Calculated properties

formula & space group & case & theory & remark & E$_{bind}$ (> 0 attractive, < 0 repulsive) [eV] \\
\hline
elemental ruthenium & P6$_{3}$/mmc & Mo_Ru-H_i pair, 96-site supercell, pair separation 4.51 Å, 1 common host neighbor, H coordinated by 6 Ru & RPBE on rescaled r2SCAN geometries & not checked against measurements & 0.009 \\